According to PBEsol, Sb_Si in TiZnSiO5 (space group Cc) (on 1 of 4 sublattice sites) has a ΔE_sub of 6.34 eV.
According to SevenNet-0 (machine-learned potential), Y substituting for Zr in rock-salt ZrN (space group Fm-3m) (1 in 16) has a ΔE_sub of 0.07 eV.
At the OFR2 level, Li substituting for Al in AlN (space group Fm-3m) (1 in 27) shows a ΔE_sub of 3.77 eV.
According to PBEsol, Al_Pb in Pb2TiNbO6 (lead titanium niobium oxide) (space group Fm-3m) (on 1 of 8 sublattice sites) has a ΔE_sub of 0.69 eV.
According to MS-PBEl, Sb substituting for Si in orthorhombic Ba2SiO4 (space group Pnma) (1 in 4) (remark: doubtful: it includes the strain energy of another functional's geometry) has a ΔE_sub of 6.45 eV.
According to LDA, In_Ag (14-fold site) in Ca-Sc-Ag compound Ca2ScAg3 (space group P4/mmm) (on 1 of 12 sublattice sites) (remark: doubtful: it includes the strain energy of another functional's geometry) has a ΔE_sub of -0.29 eV.
At the PET-OMat-S (machine-learned potential) level, Nb_V in VMnCoSi (vanadium manganese cobalt silicide) (space group F-43m) (on 1 of 8 sublattice sites) shows a ΔE_sub of 0.69 eV.
At the optPBE-vdW level, S_As in Ga3CuAs2Te2 (space group P-4m2) (on 1 of 8 sublattice sites) (remark: doubtful) shows a ΔE_sub of -0.07 eV.
According to PBEsol, C_O (site 3 of 4) in YInO3 (yttrium indium oxide) (space group P63cm) (on 1 of 18 sublattice sites) has a ΔE_sub of 8.77 eV.
According to r²SCAN, Mg_Al in ZnAl2Se4 (zinc aluminum selenide) (space group I-42m) (on 1 of 10 sublattice sites) has a ΔE_sub of 0.76 eV.
According to PBEsol, Ge substituting for Zn in Cu2ZnSnS4 (space group I-4) (1 in 4) has a ΔE_sub of 2.07 eV.
At the PBEsol level, Ni substituting for Fe (site 2 of 2) in RbKFe2Se4 (space group C2) (1 in 8) shows a ΔE_sub of 0.70 eV.